Simulation summary

Formula, Symmetry, Case, Theory, Remark, Result
Cr3Hf2Si, P63/mmc, "Nb-on-Hf substitution, 1-in-12 replacement", GGA-PBEsol, -, substitution energy E_sub 0.0 eV
NbWMo2C2, P21, -, r²SCAN, -, length of lattice vector a 5.244 Å; b-axis lattice constant 4.785 Å; lattice parameter c 6.106 Å
Al5RhRu4, P4/m, -, N12, -, electronic DOS in a window of about ±0.2 eV centered on the Fermi energy 0.712 states/eV per atom
Mo3CsTe3, P63/m, "(0001) face, 11.4 Å thick", rev-vdW-DF2, doubtful: it includes the strain energy of another functional's geometry, surface energy 0.8 J/m^2
CoRhTa4, P4/mcc, "Cu-on-Co substitution, 1-in-4 replacement", DFT-LDA, -, electronic DOS in a window of about ±0.4 eV centered on the Fermi energy 0.885 states/eV per atom
Cu2AgPt9, P4/mmm, "Pb-on-Ag substitution, 1-in-4 replacement", r²SCAN, -, substitution energy E_sub 0.0 eV
Na2TiNi2S4, C2/m, "(010) surface, 5.2 Å film", HSE, -, magnetic moment per atom 0.3 μB/atom
Ni2CoMoSi5, I-4m2, "(100) face, 5.6 Å thick", r²SCAN, -, surface energy 1.9 J/m^2
AlAuTa2, Immm, "Pt-on-Au substitution, 1-in-9 replacement", GGA-PBEsol, doubtful: it relaxed to a cell whose proportions differ from the given one's by over 8%, electronic DOS in a window of about ±0.4 eV centered on the Fermi energy 0.611 states/eV per atom
SnTa4C2P, P-6m2, "(11-20) face, 4.9 Å thick", HSE, -, electronic DOS in a window of about ±0.2 eV centered on the Fermi energy 0.384 states/eV per atom
ZrHf2Se4Te2, Cm, "2D form, 1-layer", HSE06+D3, -, E_vac − E_CBM 4.8 eV
MoWNbTa, Cmm2, "Zr-on-Ta substitution, 1-in-9 replacement", SCAN+rVV10, doubtful, electronic DOS in a window of about ±0.4 eV centered on the Fermi energy 0.706 states/eV per atom
BaSrSbI, R3m, -, DFT-LDA, -, m_e* 0.33 m0
SrAgP, P63/mmc, "Cs substituting for Sr, 1 in 18", r²SCAN, doubtful, substitution energy E_sub 2.3 eV
MgGa2GeN4, I-42m, "(100) surface, 9.2 Å film", HSE12, -, VBM depth below vacuum 6.8 eV
Mo3VS7Te, Pm, -, r2SCAN+D3(BJ), -, electronic DOS in a window of about ±0.4 eV centered on the Fermi energy 0.352 states/eV per atom